Computed values

defect chalcopyrite Al$_{2}$CdS$_{4}$ (I-4) / DD-r2SCANH with spin-orbit coupling / lowest direct band-to-band transition energy minus band gap in DD-r2SCANH: 0.05 eV
Bi$_{3}$SbS$_{6}$(001) surface (P2$_{1}$/m) / r2SCAN / surface energy γ: 0.19 J m-2
pyrochlore-type Sc$_{2}$Si$_{2}$O$_{7}$ / HSE06 / calculated band gap E$_{g}$: 5.68 eV
InScSe$_{2}$ (R-3m) / r2SCAN / ρ$_{calc}$: 5.17 g cm⁻³ / ΔE vs. competing phases: 40 meV per atom / cohesive energy (E$_{coh}$): 4.23 eV per atom
Nb$_{3}$BiO$_{9}$ (P2$_{1}$/m), start: r²SCAN / G0W0@r2SCAN / lowest direct E$_{g}$^QP (G0W0 from r2SCAN): 3.58 eV / offset of the smallest direct gap above the band gap in G0W0 starting from r2SCAN: 0.00 eV
AuZr$_{3}$ (Pm-3m) / r2SCAN / formation energy: -0.25 eV per atom
Al$_{2}$MgS$_{4}$ (P-3m1) / r2SCAN+rVV10 / formation energy: -1.38 eV per atom
Pd3Te4 (P-3m1) / r2SCAN / volume: 23.1 Å³/atom
AlPt$_{3}$Fe$_{2}$ (Cmmm), point defect $\mathrm{v_{Fe}}$[0] / r2SCAN / change in net magnetic moment per vacancy: 3.6 Bohr magnetons
MnLiAsO$_{4}$(201) surface (Pnma) / r2SCAN+U (remark: may be polar) / surface energy γ: 0.75 J m-2
Pb$_{4}$Sb$_{2}$Te$_{7}$ (R-3m) / r2SCAN+rVV10 / net spin moment: 0.00 μ_B/atom
Ta4Os (I4/m) / r2SCAN / modulus of rigidity: 93 GPa / modulus of elasticity in tension: 248 GPa